PdRhIn2 (space group Fm-3m), with the lattice vectors of PdNiIn2
functional: PBEsol
D(E) averaged from about 0.2 eV below to about 0.2 eV above E_F: 0.513 states/eV per atom
average electron speed at the Fermi level: 6.726 10⁵ m/s
direction-averaged Drude plasma frequency: 6.689 eV
directionally averaged resistivity–mean free path product: 8.605 10⁻¹⁶ Ω m²

NiAs-type TiS, ε_[1-100] = -3.6%, uniaxial
functional: WC
D(E) averaged from about 0.2 eV below to about 0.2 eV above E_F: 0.523 states/eV per atom
average electron speed at the Fermi level: 2.760 10⁵ m/s

SrHfSb (space group I4/mmm)
functional: r2SCAN
D(E) averaged from about 0.2 eV below to about 0.2 eV above E_F: 0.760 states/eV per atom

Rb2SrIn (space group P4/mmm)
functional: HSE06
remark: doubtful
D(E) averaged from about 0.2 eV below to about 0.2 eV above E_F: 1.114 states/eV per atom
average electron speed at the Fermi level: 2.827 10⁵ m/s

YRuGe3 (space group I4mm)
functional: HSE06
D(E) averaged from about 0.2 eV below to about 0.2 eV above E_F: 0.295 states/eV per atom
G_H: 46.59 GPa
modulus of elasticity (Hill average): 123.1 GPa
elastic stiffness constant C11: 176.3 GPa
elastic stiffness constant C12: 73.20 GPa
elastic stiffness constant C13: 88.20 GPa

Hf3ZrCN2 (space group I4mm)
functional: WC
D(E) averaged from about 0.2 eV below to about 0.2 eV above E_F: 0.495 states/eV per atom

TiAuIn2 (space group P4/mmm), -3.6% uniaxial strain along [001], other dimensions held
functional: mTASK
D(E) averaged from about 0.2 eV below to about 0.2 eV above E_F: 0.496 states/eV per atom
average electron speed at the Fermi level: 4.814 10⁵ m/s

Zr2Te (space group P6_3/mmc), with the lattice vectors of Zr2Se
functional: r2SCAN
D(E) averaged from about 0.2 eV below to about 0.2 eV above E_F: 0.377 states/eV per atom

GeSe2 (space group P63mc), -3% biaxial strain in the (0001) plane
functional: r2SCAN+rVV10
D(E) averaged from about 0.2 eV below to about 0.2 eV above E_F: 0.207 states/eV per atom
strain-induced change in total energy: 23.27 meV atom⁻¹
mean in-plane stress σ_∥ (positive = tensile): -5.715 GPa

Zn4NiAu (space group P4/mmm)
functional: PBEsol+SOC
D(E) averaged from about 0.2 eV below to about 0.2 eV above E_F: 0.300 states/eV per atom

VSTe (space group P3m1)
functional: LDA (VWN)
D(E) averaged from about 0.2 eV below to about 0.2 eV above E_F: 0.798 states/eV per atom
degree of spin polarisation around E_F: -0.84 %
maximum atom-resolved spin moment: 0.805 μB

NbO (space group Pm-3m), +1% uniaxial strain along [111]
functional: r2SCAN
D(E) averaged from about 0.2 eV below to about 0.2 eV above E_F: 0.336 states/eV per atom
direction-averaged Drude plasma frequency: 5.320 eV
basal-plane Drude plasma energy ħω_p: 5.327 eV
bare c-axis plasma frequency ω_p,c: 5.306 eV
directionally averaged resistivity–mean free path product: 11.28 10⁻¹⁶ Ω m²
ρ_0λ within the basal plane: 11.31 10⁻¹⁶ Ω m²

Cr3Ge (space group Pm-3n), -1.5% biaxial strain parallel to (111)
functional: LDA
D(E) averaged from about 0.2 eV below to about 0.2 eV above E_F: 0.748 states/eV per atom

K2SnTaO6 (space group Fm-3m)
functional: HSE06
D(E) averaged from about 0.2 eV below to about 0.2 eV above E_F: 0.428 states/eV per atom
G_H: 97.33 GPa
modulus of elasticity (Hill average): 245.5 GPa
elastic stiffness constant C11: 345.0 GPa
elastic stiffness constant C12: 84.27 GPa
elastic stiffness constant C44: 79.93 GPa

Zn (space group Fm-3m)
functional: HSE06
D(E) averaged from about 0.2 eV below to about 0.2 eV above E_F: 0.287 states/eV per atom
average electron speed at the Fermi level: 15.50 10⁵ m/s

SrNb2Cu2 (space group I4/mmm)
functional: r2SCAN
D(E) averaged from about 0.2 eV below to about 0.2 eV above E_F: 0.989 states/eV per atom

NbPd6Sn (space group P4/mmm)
functional: PBEsol
D(E) averaged from about 0.2 eV below to about 0.2 eV above E_F: 0.569 states/eV per atom
G_H: 79.12 GPa
modulus of elasticity (Hill average): 209.3 GPa
elastic stiffness constant C11: 285.0 GPa
elastic stiffness constant C12: 156.7 GPa
elastic stiffness constant C13: 154.7 GPa

SrNiSnGe2 (space group I4mm)
functional: BLYP
D(E) averaged from about 0.2 eV below to about 0.2 eV above E_F: 0.463 states/eV per atom

HfCu4Ga (space group F-43m)
functional: HSE06
D(E) averaged from about 0.2 eV below to about 0.2 eV above E_F: 0.427 states/eV per atom
elastic stiffness constant C11: 118.9 GPa
elastic stiffness constant C12: 139.0 GPa
elastic stiffness constant C44: 63.43 GPa

Sr2RuZnO6 (space group C2/m)
functional: WC
D(E) averaged from about 0.2 eV below to about 0.2 eV above E_F: 0.428 states/eV per atom
degree of spin polarisation around E_F: 92.66 %
maximum atom-resolved spin moment: 1.203 μB

TiMo7 (space group P4/mmm), -3% biaxial strain parallel to (001)
functional: LDA
D(E) averaged from about 0.2 eV below to about 0.2 eV above E_F: 0.516 states/eV per atom

Y2ZnAl (space group Fm-3m)
functional: LDA
D(E) averaged from about 0.2 eV below to about 0.2 eV above E_F: 0.657 states/eV per atom
average electron speed at the Fermi level: 3.531 10⁵ m/s

Gd2MnNi2 (space group Immm)
functional: HSE06
remark: doubtful: it relaxed to a cell whose proportions differ from the given one's by over 8%
D(E) averaged from about 0.2 eV below to about 0.2 eV above E_F: 0.565 states/eV per atom
degree of spin polarisation around E_F: 12.23 %
maximum atom-resolved spin moment: 7.381 μB

Y2ZrAl6 (space group P6/mmm), on the lattice of Sc2ZrAl6
functional: WC
D(E) averaged from about 0.2 eV below to about 0.2 eV above E_F: 0.311 states/eV per atom